When a (100)-oriented surface of BaAgSb (space group I4<sub>1</sub>md, no. 109) (4.7-Å-thick slab) is calculated with HSE06, the calculated band gap is 1.12 eV. When monoclinic V<sub>6</sub>C<sub>5</sub> (space group C2/m, no. 12) is calculated with TM, the near-Fermi-level density of states (DOS, window half-width ≈ 0.4 eV) is 0.473 states/eV per atom.